Simulation summary

Ti10Ga6C (P-31m), Ta at the Ti position (TaTi) (site 1 of 3), 10% Ta
functional: r²SCAN
density of states within about 0.4 eV of the Fermi energy: 0.777 states/eV per atom

NbNiCuAl (I-4m2)
functional: MACE-MPA-0 (machine-learned potential)
compression modulus: 175 GPa